Calculated properties

According to HSE06 on r²SCAN geometries, a Ga atom (neighbours O at 1.85, 1.88 and 1.92 Å; H at 1.93 Å; nearest metal Ga at 2.59 Å; 1.86 Å from the defect) with the most spin in its sphere at an O vacancy holding one H (charge 0; as H on metal; the missing O was bonded to 3 Ga; nearest metals Ga at 1.7 Å, Ga at 1.9 Å, Ga at 2.2 Å, Ga at 3.0 Å and Zn at 3.4 Å) in InGaZnO₄ quenched into the amorphous state at 3 K ps⁻¹ (remark: a learned potential made the glass; this form is never the stable one in HSE06) has a s-like net spin within the atom's PAW radius of 0.076 electrons, a p-orbital spin population in the atom's PAW sphere of 0.075 electrons and a d-orbital spin population in the atom's PAW sphere of 0.014 electrons.